Computed values

formula; space group; case; theory; remark; result
Si-N bond-breaking reaction in wet etching of silicon nitride (modeled as a SiH(OH)₂-NHSiH₃ cluster) by aqueous HF₂⁻ with NH₄⁺; -; 3 further explicit waters, etchant at 1 mol/L, its parts already together, associative path; ωB97M-V/C-PCM//B3LYP-D4; this method missed its lab check; "ΔGRC relative to isolated reactants (T = 25 °C) 12.6 kJ/mol; G(TS1) − G(separated reactants) for Si–F formation at 25 °C 36.3 kJ/mol; ΔG for forming the first intermediate, an adduct, from the separate reactants at 25 °C 31.8 kJ/mol; Gibbs free energy of the second transition state (H transfer) relative to the separated reactants at 25 °C 57.3 kJ/mol; Gibbs free energy change from the separated reactants to the second intermediate, an adduct, at 25 °C 1.7 kJ/mol; G_rel of the 3rd TS (Si-N bond-breaking step, T = 25 °C, zero at isolated reactants) 8.2 kJ/mol"
bare Cu(111) surface; -; "surface Cu atom (bonded to H and 9 Cu; level with the adsorbate-free surface's top heavy atom; one of 3 alike) beside the adsorbed product of the step NMe2* → MeN=CH2* + H* (earlier: NMe2 is adsorbed alone), coverage 1.14 per nm²"; RPBE ΔSCF on r²SCAN+rVV10 geometries; "its lab check passed, but had no case like this; the product may have lower forms"; "BE(Cu 2p3/2) relative to the Fermi edge with single-line experimental calibration 932.74 eV; Cu 2p3/2 relative binding energy (substrate line set to zero) -0.07 eV"
Pt solute atom at the [001] symmetric tilt Σ5 (310) grain boundary in face-centred cubic Rh; -; one solute atom per 0.91 nm²; r2SCAN meta-GGA; not checked against measurements; energy change on moving the solute from a substitutional site in bulk Rh to the free-surface site where cleavage leaves it -0.33 eV
rutile (titanium(IV) oxide); -; Mo(Ti), charge +2; r2SCAN meta-GGA; -; "q_Bader(O) averaged over 3 atoms 3.6 Å from the defect center -1.16 e; Bader charge on a single Ti atom at 3.6 Å from the defect centre 2.33 e; q_Bader(O) averaged over 2 atoms 4.6 Å from the defect center -1.14 e"
MoN; Pnma; Pt migration by the vacancy mechanism, on Mo's site, paired with a vacancy of Mo, axes b < c < a, rich limits set by the pure elements or spontaneous vacancies, ignoring other compounds; optB86b-vdW on r²SCAN geometries; "the same calculation in r2SCAN missed its lab check; the perfect host can distort, which makes this less sure; a structure wasn't relaxed in its final electronic state; diffusion in real samples may be far faster"; "activation energy of diffusion with equilibrium vacancies, Mo-rich 3.35 eV; activation energy of diffusion with equilibrium vacancies, N-rich 2.28 eV"
vanadium metal (V); Im3̄m; Clᵢ, under 1 bar of Cl2, if no compound forms; PBEsol on rescaled r²SCAN geometries; "not checked against measurements; run without spin, though r2SCAN would give the crystal moments"; "log10 of the chlorine solubility (atoms per host atom) at 100 °C -14.7; log10 of the chlorine solubility (atoms per host atom) at 400 °C -10.2; log10 of the chlorine solubility (atoms per host atom) at 800 °C -8.1"
gas-phase ion-pair formation e⁻ + Co(CO)2(NO)(PMe3) → Co(CO)2(PMe3)⁺ + NO⁻ + e⁻; -; -; r²SCAN-D4//ωB97X-D3(BJ); not checked against measurements; thermodynamic threshold (T = 0 K) 9.03 eV
α-cristobalite SiO2(101) with 4.9 single silanols per nm²; -; band of the torsion of OH bonded to Si (one mode per cell) at the reacting site after the step O-HfCl(OH)2* + H2O → O-Hf(OH)3* + HCl (earlier: HfCl4 binds at O-H and loses Cl as HCl, then H2O replaces the grafted group's Cl with OH, releasing HCl (twice)), 1.6 nm² cell; r²SCAN+rVV10; the product may have lower forms; weight of the assigned motion in the band 77 %
orthorhombic (Pca2_1) Hf₀.₅Zr₀.₅O₂(001) ferroelectric capacitor with W(110) electrodes at zero bias; -; 8 cation planes thick, ordered alloy, bcc W strained to fit the film, abrupt single-domain model, polarization counted from cubic fluorite, with Mg in place of all the outermost cations and 1 O removed for each outermost cation at its top interface, polarized toward the top interface, at the interface that the polarization points toward; r²SCAN+rVV10; "not checked against measurements; the film became distorted at an interface; the film reconstructed here"; "number of contacts per unit area between film Mg and electrode W atoms 20.2 per nm²; minimum distance between Mg in the film and W in the electrode 2.98 Å; avg. contact length, film Mg to electrode W 3.26 Å"
bulk CuCl; F-43m; etch reaction CuCl(s) + CH3CN(g) → CuCl(CH3CN)(g); rev-vdW-DF2//r²SCAN+rVV10; only r2SCAN+rVV10 has a lab check's verdict; overall reaction energy per atom removed 0.23 eV
Sn_5 cluster supported on a MoTe₂ monolayer; -; lowest flat-lying form; r²SCAN+rVV10; -; "minimum Sn–Sn distance within the cluster 2.88 Å; minimum distance to surface Te atoms 3.07 Å; overall charge state of the cluster from Bader charge analysis 0.27 e; ms of the cluster (Hirshfeld, net) 0.0 μB; cluster–support adhesion energy, E_adh (gas-phase cluster fixed in the adsorbed geometry as reference, positive for binding) 1.38 eV"
wet etching of the Si-B bond of SiH₂(OH)-BH₃⁻ by NH₂O⁻ (cluster model of B-doped silicon); -; 3 further explicit waters, etchant at 1 mol/L, direct path with no adduct; ωB97M-V/SMD//B3LYP-D4; "this method missed its lab check; continuum solvation is poor at so high a charge"; "ΔGRC relative to isolated reactants (T = 25 °C) 13.6 kJ/mol; relative Gibbs free energy of transition state 1 (H transfer, 25 °C, separated reactants = 0) 127.7 kJ/mol; Gibbs energy change on forming the intermediate (bond not yet broken) from the isolated reactants at 25 °C 66.9 kJ/mol; ΔG(TS2) relative to separated reactants at 25 °C, Si–O forms and Si–B breaks 72.1 kJ/mol; Gibbs free energy of the product complex relative to the separated reactants at 25 °C -93.8 kJ/mol"
2H-MoTe2 (P63/mmc) with As on 1.56% of the Te sites (4.1×10²⁰ cm⁻³); -; bulk layered crystal, periodic array of neutral dopants, at the undoped r2SCAN+rVV10 lattice, no spin-orbit coupling; LAK on r²SCAN+rVV10 geometries; the same calculation in HSE06 missed its lab check; "optical effective mass of the undoped host at the same hole concentration in the rigid-band approximation 1.14 m₀; bare plasma energy for the same number of holes in the rigid bands of the undoped host 0.700 eV"
Si-doped InSb (F-43m, 9.0×10²⁰ cm⁻³, 6.25% of Sb sites substituted); -; periodic array of neutral dopants, at the undoped r2SCAN+rVV10 lattice, no spin-orbit coupling; r2SCAN meta-GGA; the same calculation in HSE06 missed its lab check; calculated shift in bandgap energy from the undoped to the doped crystal (host-like band edges) 0.003 eV
diamond-cubic Ge; Fd-3m; interstitial P, charge -1, no free-carrier scattering, 1e20 defects/cm³; PBEsol (partly with r²SCAN force constants) + T-matrix and Boltzmann transport; "the same calculation in r2SCAN missed its lab check on dopants that give free carriers; rough, as its electronic state depends on the k-points; the host's gap nearly or wholly closes in this functional; rough, as an atom is too loosely held to be harmonic; sensitive to a small gap between the defect's levels"; "average phonon-defect scattering rate at 0.5 THz due to force-constant changes only 0.34 ns⁻¹; average phonon-defect scattering rate at 1 THz due to force-constant changes only 51 ns⁻¹; average phonon-defect scattering rate at 1.5 THz due to force-constant changes only 80 ns⁻¹; average phonon-defect scattering rate at 2 THz due to force-constant changes only 89 ns⁻¹; average phonon-defect scattering rate at 3 THz due to force-constant changes only 91 ns⁻¹; average phonon-defect scattering rate at 4 THz due to force-constant changes only 14 ns⁻¹"
AlTi₂N; P6₃/mmc; migration of the fluorine interstitial, in the slowest direction, along [001]; PBEsol + harmonic transition-state theory on rescaled r²SCAN geometries and vibrations; "not checked against measurements; one saddle of the network is mostly a move of host atoms, with an assumed prefactor"; "log10 of the diffusion coefficient in m²/s at 100 °C -77.1; log10 of the diffusion coefficient in m²/s at 400 °C -45.0; log10 of the diffusion coefficient in m²/s at 800 °C -30.2; diffusion Ea (local Arrhenius slope, 400 °C) 5.33 eV; log10 of the diffusion pre-exponential factor D0 (m²/s) at 400 °C -5.1"
the second intermediate in the aqueous cleavage of the In-O bond of InCl2(H2O)-OIn(OH)2(H2O) (a cluster model of In2O3) by HF2⁻; -; "3 further explicit waters, etchant at 1 mol/L, a path on which the metal first binds the new group; at this point: with the bond whole and a new group other than water on the metal"; B3LYP-D4/C-PCM; -; In–O distance to the leaving group 2.202 Å
amorphous-phase In₂O₃; -; 108 O atoms, defect-free, quenched sample 5; r²SCAN with semicore states; "such values missed their lab check; a learned potential made the glass"; "overall mean magnitude of the ¹⁷O NMR quadrupolar coupling C_Q 2.91 MHz; mean abs(C_Q) of ¹⁷O (30 sites, O–metal CN = 3) 4.51 MHz; mean abs(C_Q) of ¹⁷O (76 sites, O–metal CN = 4) 2.28 MHz"
zinc-blende gallium monoarsenide; F4̄3m; Pd(Ga), charge -1; r²SCAN + T-matrix; "not checked against measurements; the defect's scattering is probably a little low; a charged defect's resonance can depend on the cell's size; rough, as its electronic state depends on the k-points; rough, as an atom is too loosely held to be harmonic; sensitive to a small gap between the defect's levels"; lowest resonant phonon-scattering frequency, sharp or broad, from the scattering phase shifts 1.0 THz
theta-Al2O3; C2/m; N on O's site next to a vacancy of Al, charge -2, spin 1, on the Al site with 4 O at a mean 1.77 Å and the O site with 3 Al at a mean 1.83 Å, about Cs symmetry, nucleus: O with 4 Al at 1.81 to 2.09 Å, 2.44 Å from the atom with the most spin; HSE06 hybrid DFT; -; "¹⁷O A-tensor eigenvalue of smallest magnitude -17.2 MHz; ¹⁷O principal hyperfine coupling constant (middle by magnitude) -17.5 MHz; principal component of A(¹⁷O) with the largest absolute value -36.0 MHz; core spin-polarisation contribution to A_iso(¹⁷O) 4.63 MHz"
vanadium(III) nitride (VN); P6̄m2; vacancy-assisted magnesium migration, on V's site, paired with a vacancy of V; PBEsol on r²SCAN geometries; "not checked against measurements; a structure wasn't relaxed in its final electronic state; activation energies built on it missed their lab check"; "in-plane migration barrier, (001) plane 2.73 eV; upper bound on the 3D migration barrier 3.17 eV; highest saddle-point energy for solute jumps, relative to the most stable solute–vacancy pair 1.02 eV"
N_O near the a-Al₂O₃/a-InGaZnO₄ interface; -; 2.5 Å into the amorphous InGaZnO4 from interface 1; r2SCAN meta-GGA; "one site in one model; the glass itself may hold the carrier; includes a wider rearrangement of the stack; the same calculation in HSE06 missed its lab check"; E(+5/-1) − EV, with EV of amorphous InGaZnO₄ 1.17 eV
fluorinated rutile GeO2(110), with 5.6 terminal F and 5.6 bridging F per nm²; -; etch step *GeF2 + *O + HF(g) + HF(g) → *GeF2-F + *O-H + HF(g) (HF splitting its H-F bond over GeF2 and O, with a second HF as the proton's relay), at a site with one Ge that starts bonded to O at 1.84, O at 1.84, O at 1.86, O at 1.86, F at 1.92 and F at 1.92 Å, 1.07 nm² cell; rev-vdW-DF2//r²SCAN+rVV10; "not checked against measurements; sensitive to the slab's thickness"; co-adsorption energy of the two reactant molecules (negative if bound) -0.64 eV
Si dangling bond (backed by two Si and one Ge) with N in place of the Si near the interface of HfO2/SiO2 on Si0.5Ge0.5(001) strained to Si; -; 0.6 Å into the Si0.5Ge0.5 from interface 1, the upper (001) face of Si0.5Ge0.5 against SiO2; HSE06 hybrid DFT; "one site in one model; one charge is only metastable; this method missed its lab check"; E(-1/-2) − EV, with EV of Si₀.₅Ge₀.₅ 0.79 eV
rutile tin(IV) oxide; P4₂/mnm; Ga(Sn)–Va(O) center, charge +2, spin 1/2, about Cs symmetry, nucleus: Ga with 5 O at 1.84 to 2.19 Å, part of the defect, 2.19 Å from the atom with the most spin; PBEsol on HSE06 geometries; -; "⁶⁹Ga quadrupole coupling constant 33.1 MHz; net unpaired spin inside the atomic Voronoi polyhedron -0.007 electrons"
cubic indium monophosphide; F4̄3m; O(P)–Si(In) center, charge 0, Cs symmetry, atom: the defect's O, with 1 Si and 1 In as neighbours; r2SCAN meta-GGA; -; "largest wavenumber from the one-atom partial Hessian (rest of the lattice frozen) 720 1/cm; single-atom vibrational frequency along the axis of intermediate stiffness with all other atoms frozen 226 1/cm; single-atom vibrational frequency in the softest direction with all other atoms frozen 210 1/cm"
AlCl3 adsorbed on Al-terminated RuAl(100) precovered with 16.7 O per nm²; -; 1.07 nm² cell; optB88-vdW//rev-vdW-DF2; "the same calculation in rev-vdW-DF2 missed its lab check on clean surfaces; the surface itself rearranges; the layer rearranges into a lower form than its reference; it may split as it lands; the layer has a lower arrangement that the search missed"; adsorption energy E_ads (negative = bound) -3.21 eV
a-GaZnO (Ga:Zn = 1:5); -; "Zn atom (bonded to 4 O; 3.96 Å from the defect) (the lower in coupling of 2 such) at an O vacancy (charge +2; the missing O was bonded to 1 Ga and 3 Zn; nearest metals Zn at 2.3 Å, Zn at 2.4 Å, Zn at 2.5 Å, Ga at 3.1 Å and Zn at 3.4 Å)"; r2SCAN meta-GGA; "such values missed their lab check; a learned potential made the glass; includes a lasting rearrangement of the glass"; "C_Q(⁶⁷Zn) 18.5 MHz; EFG asymmetry parameter η 0.86"
intermediate in aqueous H₃PO₄ cleavage of the Hf-N bond of HfF₃-NHHf(OH)₃, a cluster model of an oxidised Hf nitride surface; -; "3 further explicit waters, etchant at 1 mol/L, a path on which the metal first binds the new group; at this point: with the bond whole and a new group other than water on the metal"; ωB97M-V/SMD//B3LYP-D4; -; "WBI(Hf–N_leaving) 0.45; central Hf atomic charge (IAO) 1.85 e; charge of the departing N atom in the intrinsic atomic orbital basis -0.99 e"
amorphous Nb2O5; -; one triplet O2 molecule, at one cell's lowest site, centred 2.68 Å from the nearest atom of the undisturbed glass, closest contact O to O 2.68 Å, at rest; r²SCAN+rVV10; "a learned potential made the glass; the search can miss sites where the gas takes an electron or reacts"; "sum of the net Bader charges of the molecule's atoms -0.04 e; fraction of the gas-phase spin moment remaining localized on the molecule 0.98; bond length r of the molecule 1.225 Å; largest atomic displacement u_max (glass atoms only) 0.16 Å; glass-network distortion energy ΔE_dist 0.05 eV"
Nb(110)/w-GaN(0001)/Nb(110) capacitor in short circuit; -; 8 cation planes thick, bcc Nb strained to fit the film, single domain, planes counted from the interface that the polarization points away from; r²SCAN+rVV10; "not checked against measurements; an electrode reconstructed; an interface reacted"; "local density of states at the Fermi energy in cation plane 1 0.084 per eV per cation; local density of states at the Fermi energy in cation plane 2 0.0045 per eV per cation; local density of states at the Fermi energy in cation plane 3 0.00062 per eV per cation; local density of states at the Fermi energy in cation plane 4 0.00018 per eV per cation; local density of states at the Fermi energy in cation plane 5 0.00050 per eV per cation; local density of states at the Fermi energy in cation plane 6 0.0040 per eV per cation"
Si(OH)₃-Si(OH)₃ + HF reaction in water (Si–Si cleavage, cluster model of Si); -; 3 further explicit waters, etchant at 1 mol/L, associative path; LC-ωPBE-D3(BJ)/SMD//B3LYP-D4; "this method missed its lab check; the change with temperature is unreliable"; log10 of the reaction rate per bond in 1/s from the Eyring equation at 80 °C with 1 M etchant -3.8